According to the study of doping limits (r2SCAN, against HSE06's band edges), ZnO2 (space group Pnnm, #58) has a lowest Fermi level attainable by p-type doping, referenced to the VBM of -0.54 eV and an n-type Fermi-level pinning position below the conduction band edge of 1.75 eV. According to DFT (r2SCAN), the ZrNiSi2(001) surface (space group P4/nmm, #129) has a surface formation energy of 1.69 J m⁻².